Calculated properties

When a Bi_Cd center (next to 3 S and 1 Se) in Cd2HgS2Se (space group P3m1) (1 in every 8 substituted) is calculated with SCAN, the calculated maximum bandgap in the neighbourhood of the Fermi energy is 0.496 eV and the calculated gap between the highest occupied and lowest unoccupied levels is 0.000 eV.
We ran PBEsol on an Al_Si center (site 8 of 8) in 24R-silicon carbide (dopant: Al, 4.17%) and found that its calculated maximum bandgap in the neighbourhood of the Fermi energy is 1.483 eV and its calculated gap between the highest occupied and lowest unoccupied levels is 0.000 eV. Measurements on undoped SiC (24R, R3m) find a band gap of 2.73 eV (indirect, exciton energy gap, free-exciton binding energy not added, low temperature, optical absorption and luminescence).
When a N_O center in zirconium dioxide (space group P42/nmc) (1 in every 16 substituted) is calculated with HSE06@PBE (remark: doubtful: the cells may differ in a second way, such as a distortion that only some of them made, so their differences needn't come from the stated change), the calculated maximum bandgap in the neighbourhood of the Fermi energy is 2.620 eV and the calculated gap between the highest occupied and lowest unoccupied levels is 2.620 eV. When undoped ZrO2 (tetragonal, P42/nmc) is measured, the band gap is 5.8 eV.
We ran r2SCAN on an As_P× center in Mg3PAs (space group Pmm2) (30-atom supercell) and found that its calculated maximum bandgap in the neighbourhood of the Fermi energy is 1.675 eV and its calculated gap between the highest occupied and lowest unoccupied levels is 1.675 eV.